First-principles data

According to r2SCAN+rVV10, a neutral Se vacancy in Mg2CdZn2Se5 [Imm2] has a change in total supercell magnetisation on introducing a vacancy of 0.00 μB. At the r²SCAN level, OsNbGe [F-43m, #216] shows a net magnetization of 0.00 μB/atom. According to HSE, barium manganese niobate [P-3m1, #164] has a calculated smallest direct gap of 2.98 eV. According to r²SCAN, CePd2In [P63/mmc] has a bulk modulus B of 90 GPa. At the HSE level, SnZnCs2Te4 [I-42m, #121] shows a calculated smallest direct gap of 2.17 eV, a calculated electronic band gap E_g with SOC included of 1.42 eV, a crystallographic density D_x of 5.03 g/cm3 and an energy relative to the most stable decomposition products of 23 meV/atom. According to r²SCAN, TbIrIn [P-62m] has an elastic shear modulus of 39 GPa and a Young's modulus of 106 GPa. According to HSE06+D3, TmGaS3 [P21/m] has an average volume per atom of 23.4 A^3/atom. According to r²SCAN, an AlFeV6(100) slab [Pm-3, #200] has a surface energy γ of 2.61 J m⁻². At the derived from HSE06, and from the study of self-trapping (r2SCAN, with the carrier's self-interaction removed), with any spin-orbit correction level, thorutite (thorium titanate) shows a calculated electron polaron level relative to the valence band maximum, with any spin-orbit correction to E_g of 3.59 eV. At the r²SCAN level, Zr15MgSi16 [Cm, #8] shows a crystallographic density D_x of 5.41 g/cm3, an energy relative to the most stable decomposition products of 27 meV/atom, an atomization energy per atom of 5.96 eV atom⁻¹ and a DOS at the Fermi level of 0.31 per eV per atom. According to r2SCAN+rVV10, a neutral Cd monovacancy in CdNa2S2 [P3m1, #156] (in the cadmium-rich limit) has an E_form of 2.81 eV. At the derived from HSE06, and from the study of self-trapping (r2SCAN, with the carrier's self-interaction removed), with any spin-orbit correction level, ordered Hf0.875Ti0.125O2 [P-1, #2] shows a calculated bandgap with any SOC correction, minus the depth of the hole polaron level of 3.32 eV.